{"formula": "Fe6CoNi5Pt2", "sg": "Amm2, No. 38", "xc": "PBEsol", "mean bond length at the Ni site for 8-fold coordination [Å]": 2.453}